{"formula": "vacant Si site near the SiO2/Si(001) interface (structural model 3)", "case": "2.0 Å into the Si from interface 2, at a site bonded to 4 Si", "xc": "hybrid DFT (HSE06)", "remark": "one site in one model; one charge is only metastable; a nearby site is lower; a lower state of another sort isn't counted; this method missed its lab check", "transition level above valence band of Si (+2/+1) [eV]": -0.25, "transition level below conduction band of Si (+2/+1) [eV]": 1.38, "transition level above valence band of amorphous SiO2 (+2/+1) [eV]": 3.90, "transition level below conduction band of amorphous SiO2 (+2/+1) [eV]": 3.58}
{"formula": "an N vacancy with added F near the interface of Si3N4 on Si(001)", "case": "0.1 Å into the Si from interface 1", "xc": "DFT (r2SCAN)", "remark": "one site in one model; one charge is only metastable; the same calculation in HSE06 missed its lab check", "transition level above valence band of Si (+2/+1) [eV]": -0.24, "transition level above valence band of Si (+1/0) [eV]": -0.13}
{"formula": "regular Si-Si bond with added 2 H near the interface of Si4O5N2 on Si(001)", "case": "1.0 Å into the Si from interface 1", "xc": "HISS", "remark": "one site in one model; the same calculation in HSE06 missed its lab check", "transition level above valence band of Si (+2/0) [eV]": 0.12}
{"formula": "oxygen vacancy near the interface of silicon (001) with HfSiO4", "case": "0.4 Å into the amorphous HfSiO4 from interface 1, the upper (001) face of Si against HfSiO4, at a site bonded to 1 Hf + 1 Si", "xc": "HISS", "remark": "one site in one model; a lower structure may be missing; the same calculation in HSE06 missed its lab check", "transition level above valence band of Si (+2/0) [eV]": 0.13}
{"formula": "interstitial hydrogen near the HfO2/Si(001) heterointerface", "case": "0.3 Å into the Si from interface 1, the upper (001) face of Si against HfO2, bonded to 1 O at charge +1, bonded to 2 Hf at charge -1", "xc": "hybrid DFT (HSE06)", "remark": "one site in one model; one charge is only metastable; a lower state of another sort isn't counted; its depth differs with its charge; this method missed its lab check", "transition level above valence band of Si (+1/0) [eV]": 3.09, "transition level below conduction band of Si (+1/0) [eV]": -1.96, "transition level above valence band of amorphous HfO2 (+1/0) [eV]": 5.26, "transition level below conduction band of amorphous HfO2 (+1/0) [eV]": 0.29, "transition level above valence band of Si (0/-1) [eV]": -0.23, "transition level below conduction band of Si (0/-1) [eV]": 1.35}
{"formula": "H-decorated O vacancy close to the interface of Al2O3 on Si(001)", "case": "0.2 Å into the amorphous Al2O3 from interface 1, the upper (001) face of Si against Al2O3", "xc": "TASK", "remark": "one site in one model; a metastable level in HSE06; the same calculation in HSE06 missed its lab check", "transition level above valence band of Si (+1/0) [eV]": 0.80}
{"formula": "nitrogen vacancy near the interface of silicon (001) with Si2N2O", "case": "2.6 Å into the amorphous Si2N2O from interface 2, at a site bonded to 3 Si", "xc": "DFT (r2SCAN)", "remark": "one site in one model; the defect moves or rebonds away from this site; a lower state of another sort isn't counted; the same calculation in HSE06 missed its lab check", "transition level above valence band of Si (+1/0) [eV]": 0.58}
{"formula": "O vacancy near the interface in Hf0.5Zr0.5O2/SiO2/Si(001)", "case": "1.8 Å into the amorphous Hf0.5Zr0.5O2 from interface 3, the second interface of SiO2 with Hf0.5Zr0.5O2, at a site bonded to 1 Hf + 1 Si", "xc": "hybrid DFT (HSE06)", "remark": "one site in one model; a metastable level; not converged with the cell's size; a lower structure may be missing; this method missed its lab check", "transition level above valence band of Si (+2/+1) [eV]": 0.77, "transition level below conduction band of Si (+2/+1) [eV]": 0.35, "transition level above valence band of amorphous Hf0.5Zr0.5O2 (+2/+1) [eV]": 4.03, "transition level below conduction band of amorphous Hf0.5Zr0.5O2 (+2/+1) [eV]": 1.27, "transition level above valence band of amorphous SiO2 (+2/+1) [eV]": 4.63, "transition level below conduction band of amorphous SiO2 (+2/+1) [eV]": 2.84}
{"formula": "a Si dangling bond (backed by three Si) near the interface of ZrO2/SiO2 on Si(001)", "case": "0.6 Å into the Si from interface 1, the upper (001) face of Si against SiO2", "xc": "hybrid DFT (HSE06)", "remark": "one site in one model; this method failed its lab check", "transition level above valence band of Si (0/-1) [eV]": 0.82, "transition level below conduction band of Si (0/-1) [eV]": 0.31, "transition level above valence band of amorphous SiO2 (0/-1) [eV]": 4.78, "transition level below conduction band of amorphous SiO2 (0/-1) [eV]": 2.69, "transition level above valence band of amorphous ZrO2 (0/-1) [eV]": 3.91, "transition level below conduction band of amorphous ZrO2 (0/-1) [eV]": 1.15}
{"formula": "undercoordinated Si atom with three Si neighbours near the interface of an Al2O3/SiO2 stack on Si(001)", "case": "0.5 Å into the Si from interface 1, the upper (001) face of Si against SiO2", "xc": "TASK", "remark": "one site in one model; the same calculation in HSE06 failed its lab check", "transition level above valence band of Si (0/-1) [eV]": 0.50}